Simulation summary

gas-phase reaction S(OiPr)2 → S(OiPr) + OiPr by ωB97M(2)//PBE0-D3(BJ) (remark: not checked against measurements) -> bond dissociation enthalpy, ΔH_298 276.5 kJ/mol
the gas-phase dissociation GeF4(NCMe) → GeF4 + MeCN, NCMe: acetonitrile by B2GP-PLYP-D3(BJ)//ωB97X-D3(BJ) (remark: not checked against measurements) -> D_0 0.32 eV
hafnium-doped wurtzite Al0.67Sc0.33N (6.25% of the cation sites) with 2.08% compensating cation vacancies, stress-free, one quasi-random Al28Sc16Hf3N48 cell by r2SCAN+rVV10 (remark: this method missed its lab check) -> high-frequency relative permittivity ε∞ perpendicular to c 5.15, out-of-plane optical dielectric constant (parallel to c) 5.45
amorphous carbon hydrogenated to 36 at.% H (model composition C96H54), one Ar atom, at one cell's bottleneck, in a ring of 27 C atoms, centred 1.47 Å from the nearest atom of the undisturbed glass, closest contact Ar to H 2.23 Å by PBE0-D3(BJ) on r2SCAN+rVV10 geometries (remark: not checked against measurements; the glass is a bond-switching model) -> gas permeation barrier, taken as the maximum insertion energy along the easiest path through the glass with respect to the free gas 2.07 eV, ETS − E_min for diffusion (TS: highest point of the easiest path through the glass, min: lowest-energy site) 1.75 eV